With SevenNet-0 (machine-learned potential), we obtain for a neutral Al-on-Sm antisite in SmZn2Al2 (I4/mmm) (25-atom cell, from the pure elements) (remark: not the ground state) a ΔE_f of 2.80 eV.
With PBEsol, we obtain for La_{Ca} in Ba2CaMg3 (P4/mmm, #123) (1-in-4 replacement) a substitution energy E_sub of 0.03 eV.
With MS-B86bl, we obtain for the (0 1 0) face of Au2Ag3 (Immm, #71) (4.1 Å slab) an average DOS within approximately ±0.2 eV of the Fermi level of 0.334 states/eV per atom.
Calculations on the (1 0 0) face of Zr8Au (I4/mmm, #139) (14.3 Å slab) with HSE06 yield an average DOS within approximately ±0.2 eV of the Fermi level of 0.862 states/eV per atom.
Calculations on Al_{Ge} (site 2 of 2) in ordered GeSb2S1.5Te2.5 (Cm, #8) (1-in-6 replacement) with LDA (remark: doubtful) yield a total magnetization of the cell of 0.000 μ_B and a maximum atom-resolved spin moment of 0.000 μ_B.
Calculations on Ge substituting for Sb (site 3 of 3) in a sheet of ScSb3Se4Te2 (1 in 6) with PBEsol (remark: doubtful) yield an electron work function of 5.74 eV.
Calculations on Zr5Zn (P4/mmm, #123) with PET-MAD-S 1.6 (machine-learned potential) yield an E_form of -0.08 eV atom⁻¹.
Calculations on a neutral Ni vacancy (6-fold site) in NbNi5 (F-43m) (24-atom cell) with r2SCAN+rVV10 yield an average DOS within approximately ±0.4 eV of the Fermi level of 1.027 states/eV per atom.